crystal  theory  remark  result
film of monoclinic cobalt monogermanide (100) on CaF2-type nickel disilicide (111)  r2SCAN+rVV10  -  interface separation energy 2.50 J m⁻²; shortest interatomic distance across the interface 2.21 Å; contact potential Vc 0.110 eV
film of orthorhombic Cs2P3(001) on cubic calcium oxide (100)  r2SCAN+rVV10  -  interface separation energy 0.166 J m⁻²; shortest interatomic distance across the interface 3.40 Å; interface dipole barrier -0.328 eV
P-6m2 MoP(10-10) on Pnma NiSi(001), fit 2  r2SCAN+rVV10  -  interface separation energy 2.70 J m⁻²; shortest interatomic distance across the interface 2.22 Å; contact potential Vc 0.876 eV
Pm-3m RbHgF3(110) on Fd-3m Si(110)  r2SCAN+rVV10  -  interface separation energy 2.73 J m⁻²; shortest interatomic distance across the interface 1.64 Å; interface dipole barrier 0.181 eV
film of tetragonal lanthanum oxytelluride (103) on cubic gallium antimonide (110)  r2SCAN+rVV10  -  interface separation energy 0.583 J m⁻²; shortest interatomic distance across the interface 1.98 Å; interface dipole barrier -1.51 eV
F-43m CdTe(110) on Fm-3m Na2O(110)  r2SCAN+rVV10  -  interface separation energy 0.646 J m⁻²; shortest interatomic distance across the interface 2.17 Å; interface dipole barrier 1.80 eV
Pbam Bi2Al4O9(100) on P21/m TiS3(10-1)  r2SCAN+rVV10  -  interface separation energy 0.164 J m⁻²; shortest interatomic distance across the interface 3.26 Å; interface dipole barrier -0.187 eV
P-6m2 MoP(10-11) on P63/mmc Ru(10-10)  r2SCAN+rVV10  -  interface separation energy 5.47 J m⁻²; shortest interatomic distance across the interface 2.25 Å; contact potential Vc -0.454 eV
film of face-centered cubic silver(111) on orthorhombic BaB2Se6(001)  r2SCAN+rVV10  this method failed a lab check: work of separation  interface separation energy 0.632 J m⁻²
film of silicon carbide (100) (F-43m) on tetragonal Ba2OTe(001)  r2SCAN+rVV10  -  interface separation energy 1.05 J m⁻²; shortest interatomic distance across the interface 2.55 Å; interface dipole barrier 2.28 eV
film of hexagonal Ta4AlC3(0001) on cubic copper niobium sulfide (110)  r2SCAN+rVV10  this method failed a lab check: work of separation  interface separation energy 2.47 J m⁻²
film of cubic iridium(111) on hexagonal Ti2AlC(0001)  r2SCAN+rVV10  -  interface separation energy 6.31 J m⁻²; shortest interatomic distance across the interface 2.48 Å; contact potential Vc 0.826 eV